Crystal; Space group; Method; Energy separation between the two highest valence bands [eV]
Cs2Ca3Br8; C2/m; r2SCAN+rVV10; 0.00